First-principles data

With r2SCAN+rVV10, we obtain for YBiCl₆ (P2₁/m) an enthalpy of formation of -1.94 eV per atom.
With GGA-PBE, we obtain for Sc₂Mg₅Pt₅Sn₃ (C2) an enthalpy of formation of -0.74 eV per atom.
With r²SCAN, we obtain for LiMg₄HgTl₄ (P6₃/mmc) an enthalpy of formation of -0.10 eV per atom.
With r2SCAN+U, we obtain for zinc metavanadate (C2) an enthalpy of formation of -2.16 eV per atom.
With GGA-PBE, we obtain for La₂Au₂Bi (P4/mbm) an enthalpy of formation of -0.87 eV per atom.
Calculations on ordered Cd₀.₅Zn₀.₅Cr₂Se₄ (F4̄3m) with r²SCAN yield an enthalpy of formation of -0.85 eV per atom.
Calculations on UGeSe (P4/nmm) with r²SCAN yield an enthalpy of formation of -1.06 eV per atom.
With r²SCAN, we obtain for Cu₅Cd₂O₈ (Immm) an enthalpy of formation of -0.77 eV per atom.
With r2SCAN+U, we obtain for NiMn2O4 (Imma) an enthalpy of formation of -1.79 eV per atom.
With HSE, we obtain for LiLaO₂ (P2₁/c) an enthalpy of formation of -2.89 eV per atom.
With r²SCAN, we obtain for K₂Cu(CO₃)₂ (C2/m) an enthalpy of formation of -1.60 eV per atom.
With r²SCAN, we obtain for LaEuAs (I4/mmm) an enthalpy of formation of -1.12 eV per atom.
With r2SCAN+rVV10, we obtain for TlCd₂AuTe₃ (Cmcm) an enthalpy of formation of -0.33 eV per atom.
Calculations on Ti₃B₂O (Cmmm) with GGA-PBE yield an enthalpy of formation of -1.43 eV per atom.
With r2SCAN+U, we obtain for KBaCrF₆ (P6₃mc) an enthalpy of formation of -3.50 eV per atom.
With r²SCAN, we obtain for pyrochlore Lu₂V₂O₇ an enthalpy of formation of -3.21 eV per atom.
Calculations on K₂MnSnP (P4̄2m) with r²SCAN yield an enthalpy of formation of -0.46 eV per atom.
Calculations on PtSeS (P3m1) with r²SCAN yield an enthalpy of formation of -0.44 eV per atom.
With r2SCAN+U, we obtain for CsFeF5 (Immm) an enthalpy of formation of -2.52 eV per atom.
With r2SCAN+U, we obtain for CsNiPO₄ (Pna2₁) an enthalpy of formation of -2.17 eV per atom.
Calculations on NaLaS₄ (P4/nbm) with r²SCAN yield an enthalpy of formation of -1.40 eV per atom.
With GGA-PBE, we obtain for ScCuAl (Cmcm) an enthalpy of formation of -0.44 eV per atom.
Calculations on Na₂H₂F₃(HF₂) (Cm) with HSE yield an enthalpy of formation of -2.19 eV per atom.
Calculations on MnIr₂Ga₄ (I4₁/a) with r²SCAN yield an enthalpy of formation of -0.34 eV per atom.